Simulation summary

crystal  space group  case  functional  remark  result
N2 Ti1 Zr1  R3̄m  neutral N interstitial, 28-atom simulation cell, with respect to the elemental phases  PBE  -  defect formation energy 3.73 eV
Co1 Ge1 Ni1 Si1 (100) surface  P2₁  t_film = 4.5 Å  r²SCAN  -  work function 4.78 eV
alpha-zirconium  P6₃/mmc  Nb at a substitutional site, site fraction 1/36  PBEsol  -  density of states within about 0.4 eV of the Fermi level 1.201 states/eV per atom
In1 Mn1 O3  P6₃/mmc  neutral antisite In on the Mn sublattice, 30-atom simulation cell, with respect to the elemental phases  PBEsol  not the ground state  defect formation energy 0.84 eV